First-principles data

[r²SCAN] LaIn5 (Immm): formation energy = -0.39 eV/atom
[r²SCAN] CrS (P63/mmc, #194): formation energy = -0.87 eV/atom [expt.: CrS (phase not stated): formation enthalpy -155.7 kJ/mol (298 K)]
[r²SCAN] CeRu4As12 (Im-3, #204): formation energy = -0.55 eV/atom
[r2SCAN+rVV10] Ge2SeS (P-1, #2): formation energy = -0.24 eV/atom
[r2SCAN+U] LiMnFeO4 (Imma): formation energy = -1.94 eV/atom
[r²SCAN] Sc5SbTe5 (C2/m, #12): formation energy = -1.36 eV/atom
[r2SCAN+rVV10] Ru2BeGe (P4/mmm, #123): formation energy = -0.20 eV/atom
[r²SCAN] Ni3Si (P63/mmc, #194): formation energy = -0.41 eV/atom [expt.: Ni3Si (β', cubic, Pm-3m): formation enthalpy -35.5 kcal/mol]
[r²SCAN] ZnAl4As4Se (R3m, #160): formation energy = -0.67 eV/atom
[r²SCAN] Bi5Ru2O12 (C2/m, #12): formation energy = -1.23 eV/atom
[r²SCAN] Ag4CdGe2S7 (Cc, #9): formation energy = -0.38 eV/atom
[r²SCAN] Li2Te (P63/mmc, #194): formation energy = -1.08 eV/atom [expt.: Li2Te (Fm-3m): formation enthalpy -355.64 kJ/mol (298.15 K)]